| Crystal | Space group | Theory | Result |
|---|---|---|---|
| Ba$_{3}$Ti$_{2}$S$_{7}$ | Cmmm | r2SCAN+rVV10 | effective mass of holes in the a direction 0.93 m_e; b-axis hole mass m$_{h}$,b 1.9 m_e; hole mass parallel to the c-axis 11 m_e |
| ordered Cs$_{0.5}$K$_{0.5}$FeCl$_{4}$ | C2/m | r2SCAN+U+rVV10 | Cs-site V$_{zz}$ -7.72 ×10²¹ V/m²; η$_{Q}$(Cs) 0.77; Cs NQCC (absolute value) 0.640 MHz; Cs NQR frequency ν$_{NQR}$ (highest line) 0.128 MHz; K-site V$_{zz}$ -1.73 ×10²¹ V/m²; η$_{Q}$(K) 0.36 |
| La2NiPtP2 | P-6m2 | r2SCAN | d$_{NN}$(Ni–P) 2.38 Å; d$_{NN}$(Pt–P) 2.38 Å; d$_{NN}$(La–Ni) 3.11 Å |
| AcTaON$_{2}$ | P1 | r2SCAN | d$_{NN}$(Ta–N) 1.89 Å; d$_{NN}$(Ta–O) 2.08 Å; d$_{NN}$(Ac–O) 2.55 Å; d$_{NN}$(Ac–N) 2.63 Å |
| Y6PtAg5 | Cmmm | r2SCAN | worst-axis resistivity scaling figure of merit ρ$_{0}$ × λ 15.7 ×10⁻¹⁶ Ω m² |
| CuAu$_{2}$Ga$_{2}$ | Cmc2$_{1}$ | r2SCAN | Cu 3d orbital occupancy per atom 9.7; centroid of the occupied Cu 3d PDOS (E$_{F}$ = 0) -3.21 eV; Au 5d orbital occupancy per atom 9.6; centroid of the occupied Au 5d PDOS (E$_{F}$ = 0) -5.47 eV; Ga 4s orbital occupancy per atom 1.3; centroid of the occupied Ga 4s PDOS (E$_{F}$ = 0) -6.84 eV |
| La4ZnSn3 | Pmm2 | r2SCAN | K$_{0}$ 55 GPa |
| BeInPO$_{4}$ | Pna2$_{1}$ | HSE06 | calculated bandgap energy 3.21 eV |
| TaRu5 | P-62m | r2SCAN | unscreened free-electron (Drude) plasma energy 5.01 eV; smallest eigenvalue of the unscreened plasma frequency tensor 4.84 eV; lowest plasmon frequency 11.20 eV; localised surface plasmon Q factor (−ε$_{1}$/ε$_{2}$) for 633 nm light 0.25; percentage of solar radiation absorbed by an opaque slab 28 %; fraction of daylight transmitted by a 10-nm-thick film 9 % |
| AuSc$_{4}$Se$_{2}$S | P2/m | r2SCAN | CIE L* 73; CIELAB a* -4; b* 11; CIELAB chroma C* 11 |
| Pd$_{6}$Sn$_{2}$Se | P-62m | r2SCAN | unscreened free-electron (Drude) plasma energy 4.15 eV; lowest plasmon frequency 13.44 eV; localised surface plasmon Q factor (−ε$_{1}$/ε$_{2}$) for 633 nm light 0.38; percentage of solar radiation absorbed by an opaque slab 38 %; fraction of daylight transmitted by a 10-nm-thick film 29 %; width of the photon-energy range with hyperbolic dispersion 0.00 eV |
| La3Pt8Ge | R3m | r2SCAN | R(450 nm) 52 %; R(550 nm) 54 %; R(633 nm) 52 %; R(650 nm) 52 % |